Simulation summary

Crystal	Space group	Case	Theory	Shortest oxygen-aluminum distance [Å]	Displacement of O from the ideal lattice site [Å]
cubic nickel monoaluminide (NiAl)	Pm$\bar{3}$m	carbon-oxygen complex with each atom occupying its own nickel vacancy in an off-centre position, CsCl-type structure, 108-site supercell, pair separation 2.76 Å (ideal site separation 2.86 Å), 2 shared host neighbours, C coordinated by 1 Ni and 4 Al, O by 4 Al and 1 Ni	r2SCAN meta-GGA	1.97	1.20